HSE06+D3 gives BaSnSeS<sub>2</sub> (space group Pnma, No. 62) a mean atomic volume of 24.5 A^3/atom.
r²SCAN gives Cs<sub>3</sub>KHf<sub>2</sub>O<sub>6</sub> (space group Pmc2<sub>1</sub>, No. 26) an optical dielectric constant calculated with r2SCAN of 3.18.